Calculated properties

KAuO2 in C2/m, no. 12 by GGA-PBEsol => k (193 nm) 1.040, direction-averaged n(0) 2.051
Rb2TiF6 in Fm-3m, no. 225 by r²SCAN (remark: doubtful: two programs disagree under PBEsol) => k (193 nm) 1.637
MgHgF4 in P4/mmm by AK13 => k (193 nm) 0.424, direction-averaged n(0) 1.572, optical birefringence (extraordinary minus ordinary) 0.008
SrHgF4 in P4/mmm, no. 123 by AK13 => k (193 nm) 0.699, direction-averaged n(0) 1.583, optical birefringence (extraordinary minus ordinary) -0.033
KBC in P6_3/mmc, no. 194 by GGA-PBEsol => k (193 nm) 0.965
YAuO2 in R-3m, no. 166 by GGA-PBEsol => k (193 nm) 1.094, direction-averaged n(0) 2.388, optical birefringence (extraordinary minus ordinary) -0.142
SrHfIrAl in F-43m, no. 216 by BEEF-vdW => k (193 nm) 2.004